According to hybrid DFT (HSE06), Zr2PbB (#166) has a near-Fermi-level density of states (DOS, window half-width ≈ 0.2 eV) of 0.238 states/eV per atom and a ⟨vF⟩ of 7.041 10⁵ m/s.